At the evGW0 from PBE level, tetragonal K2PdI2Br4 (I4/mmm) shows a minimum direct band gap (evGW0) of 1.07 eV.
According to evGW0 from r2SCAN, monoclinic Ca3Ga2N4 (C2/c) has a minimum direct band gap (evGW0) of 3.59 eV.